First-principles data

DFT (PBEsol) gives a (101) film of Rh5Al (about 11 Å thick ({331} on the underlying cubic axes), with Co for the outermost Rh) a DOS near EF (about ±0.2 eV) of 1.346 states/eV per atom, a degree of spin polarisation around EF of -13.01 % and a maximum spin magnetic moment on a single atom of 2.001 μB.

PBEsol+DMFT predicts that a neutral Sc-on-W antisite in Sc4WRu5 (space group P4/mmm) (40-atom cell) has a largest long-lived d-shell local moment in the paramagnetic state of 0.054 μB and a largest instantaneous d-shell magnetic moment of 1.480 μB.

AM05 gives O-site Br (Br(O)) (3-fold site) in beta-boric oxide (1 in 18) a M_tot per cell of 1 μB and a maximum spin magnetic moment on a single atom of 0.243 μB.

HSE06 hybrid DFT gives a (001) slab of Ti4MnSe8 (space group F-43m, cubic) (15.5 Å film) a net magnetization of 0.54 μB per atom.

LDA+U predicts that Ce2SeF4 (space group R-3m, rhombohedral) (remark: doubtful) has a computed maximum gap around the Fermi energy of 3.194 eV.

r2SCAN meta-GGA predicts that Ni5Sb2 (space group P-1, triclinic) has a DOS near EF (about ±0.4 eV) of 0.716 states/eV per atom.

r²SCAN+D3(BJ) predicts that a sheet of Zr3TaTe8 (space group R-3m) (2 layers) has a cleaving energy of 0.37 J/m^2.

r2SCAN meta-GGA predicts that ZrRuRh2 (space group P4/mmm, tetragonal) has a lattice constant a of 3.940 Å, a length of lattice vector c of 3.923 Å, a ρ of 10.86 g/cm^3, a ⟨dNN⟩ of 2.780 Å and an average distance between Rh and its 12 nearest neighbours of 2.782 Å.